Calculated properties

When the Ga_{Si}–Pt_{Si} pair in diamond cubic elemental silicon (space group Fd-3m, no. 227) (lowest formation energy configuration for each q) is calculated with DD-r2SCAN, the lowest principal value of the force dipole tensor at defect charge q = 0 (positive when it dilates the crystal) is -2.6 eV, the middle principal value of the elastic dipole tensor P_ij at q = 0 (positive = expands the crystal) is -1.1 eV and the largest principal value of the elastic dipole tensor in charge state 0 (positive for lattice expansion) is 7.1 eV. We ran RPBE//rev-vdW-DF2 on AlCl3F* on Al/Ru-terminated RuAl(110) (remark: the same calculation in rev-vdW-DF2 missed its lab check) and found that its formation energy (reference phases: Al(s), HCl(g), HF(g), H2(g)) is -5.02 eV. When C on O's site with added H near the interface of amorphous HfO2 on amorphous InGaZnO4 (1.0 Å into the amorphous InGaZnO4 from interface 2) is calculated with HISS (remark: one site in one model; shallow levels aren't counted; the passivant doesn't stay bonded at the defect; includes a wider rearrangement of the stack), the stable charge state at the a-InGaZnO4 VBM is 7 e and the thermodynamically stable charge state for E_F at the a-InGaZnO4 CBM is 5 e. When interstitial Pd in amorphous TaB2 (geometry-optimized from the largest cavities, site average) is calculated with RPBE on r2SCAN geometries (remark: the same calculation in r2SCAN missed its lab check; a learned potential made the glass; other atoms move most in some hops; the glass settled further at some sites; single hops understate the barrier to diffusion), the minimum single-hop barrier is 1.88 eV and the saddle-point energy of the lowest-barrier hop relative to bulk Pd is 2.61 eV.